Computed values

Task: estimate the HSEsol result for the Sc6Ru5Sn(001) surface in Immm (d_slab = 6.8 Å).
Answer: calculated band gap 0.00 eV

Q: What does rev-vdW-DF2 give for the SrTiO3(11-20) surface in R-3 (d_slab = 5.4 Å)?
A: The calculated band gap is 3.51 eV.
Experimentally, bulk SrTiO3 (Pm-3m) has a band gap of 3.2 eV (298 K).